3R-GaSe, -2% uniaxial deformation along [1-100] by SevenNet-l3i5+D3(BJ) (machine-learned potential) → lowest optical phonon at the zone centre (negative if imaginary) 45.90 cm⁻¹
ZnTl₂F₄ (space group I4/mmm) by DFT (r2SCAN) → lowest optical phonon at the zone centre (negative if imaginary) 35.49 cm⁻¹, mean electronic relative permittivity 3.398, long-wavelength refractive index (mean over directions) 1.843, birefringence (extraordinary less ordinary index) -0.011
K2CdZrO4 (space group I-4) by DFT-LDA → lowest optical phonon at the zone centre (negative if imaginary) 91.41 cm⁻¹
TaY₃S₇ (space group Cmcm) by DFT (PBEsol) → lowest optical phonon at the zone centre (negative if imaginary) -98.04 cm⁻¹
TaSnTiSe₆ (space group P3m1), +2% biaxial (10-10) strain at constant perpendicular cell length by r2SCAN+D3(BJ) → lowest optical phonon at the zone centre (negative if imaginary) 15.85 cm⁻¹
NiFeIr₂ (space group I-4m2) by hybrid DFT (HSE06) → lowest optical phonon at the zone centre (negative if imaginary) 111.5 cm⁻¹
Ba2MgS2Br2 (space group I4/mmm), -2% biaxial strain in the (100) plane by DFT (r2SCAN) → lowest optical phonon at the zone centre (negative if imaginary) 55.15 cm⁻¹, mean electronic relative permittivity 4.023, long-wavelength refractive index (mean over directions) 2.006
2H-AlCuO₂ (space group P6₃/mmc), -1% biaxial strain parallel to (11-20) by DFT (PBEsol) → lowest optical phonon at the zone centre (negative if imaginary) 65.56 cm⁻¹, mean lattice thermal conductivity at 300 K 63.54 W/(m K), lattice thermal conductivity across the c axis at 300 K 56.98 W/(m K), lattice thermal conductivity along the c axis at 300 K 76.67 W/(m K), mean lattice thermal conductivity at 300 K with a single isotope of each element 64.47 W/(m K); vs observed: unstrained AlCuO2 (delafossite, R-3m): thermal conductivity 3.5 W/(m K) (298 K), thermal conductivity 3.5 W/(m K) (298 K, bulk material)
ordered Hf₀.₅Zr₀.₅N (space group P4/mmm) by PET-OMat-S (machine-learned potential) → lowest optical phonon at the zone centre (negative if imaginary) 169.4 cm⁻¹
WC (space group Cmcm) by PET-MAD-S 1.6 (machine-learned potential) → lowest optical phonon at the zone centre (negative if imaginary) 64.37 cm⁻¹
WNbSiC₃ (space group P3m1) by PET-MAD-S 1.6 (machine-learned potential) → lowest optical phonon at the zone centre (negative if imaginary) 85.58 cm⁻¹
Al6PAs5 (space group P-4m2) by GFN1-xTB (tight binding) → lowest optical phonon at the zone centre (negative if imaginary) 51.20 cm⁻¹
Sr₃K₃P₂Sb (space group P-62m) by DFT (PBEsol) → lowest optical phonon at the zone centre (negative if imaginary) -75.94 cm⁻¹
NbS (space group P-6m2), +2% biaxial strain parallel to (10-10) by hybrid DFT (HSE06) → lowest optical phonon at the zone centre (negative if imaginary) 352.5 cm⁻¹
CuAgAsO₄ (space group I-4) by MACE-MPA-0 (machine-learned potential) → lowest optical phonon at the zone centre (negative if imaginary) 37.06 cm⁻¹
SnSi2Ge3 (space group Imm2) by DFT (r2SCAN) → lowest optical phonon at the zone centre (negative if imaginary) 74.53 cm⁻¹, mean lattice thermal conductivity at 300 K 34.81 W/(m K), mean lattice thermal conductivity at 300 K with a single isotope of each element 41.73 W/(m K)
Al₃Ru₂ (space group I4/mmm) by MACE-MPA-0 (machine-learned potential) → lowest optical phonon at the zone centre (negative if imaginary) 128.9 cm⁻¹
FeV₅ (space group P4/mmm), keeping the Ta₅Fe lattice by MACE-MPA-0 (machine-learned potential) → lowest optical phonon at the zone centre (negative if imaginary) 48.18 cm⁻¹
Cu₂LiY₃ (space group P4/mmm) by HSE12 → lowest optical phonon at the zone centre (negative if imaginary) 64.64 cm⁻¹
Ga₃BP₄ (space group R3m), -2% uniaxial deformation along [0001] by DFT (r2SCAN) → lowest optical phonon at the zone centre (negative if imaginary) 71.69 cm⁻¹
ordered CdS₀.₅Te₀.₅ (space group Pmn2₁), under an applied pressure of 1.5 GPa by PET-OMAD-S (machine-learned potential) → lowest optical phonon at the zone centre (negative if imaginary) 26.99 cm⁻¹
Cu₂Pd (space group C2/m), -1.2% uniaxial deformation along [100] by DFT (PBEsol) → lowest optical phonon at the zone centre (negative if imaginary) 110.4 cm⁻¹
Au₇Si (space group Fm-3m) by MACE-MPA-0 (machine-learned potential) → lowest optical phonon at the zone centre (negative if imaginary) -87.53 cm⁻¹
wurtzite AlAs, under an applied pressure of 2 GPa by DFT (PBEsol) → lowest optical phonon at the zone centre (negative if imaginary) 63.58 cm⁻¹, mean lattice thermal conductivity at 300 K 57.04 W/(m K), lattice thermal conductivity across the c axis at 300 K 56.21 W/(m K), lattice thermal conductivity along the c axis at 300 K 58.69 W/(m K), mean lattice thermal conductivity at 300 K with a single isotope of each element 57.04 W/(m K); vs observed: AlAs (F-43m) at ambient pressure: thermal conductivity 0.8 W/(cm K), or 80 W/(m K) (300 K); AlAs (sphalerite, F-43m) at ambient pressure: thermal conductivity 84 W/(m K) (300 K); AlAs (zincblende, F-43m) at ambient pressure: thermal conductivity 0.91 W/(cm K) (300 K)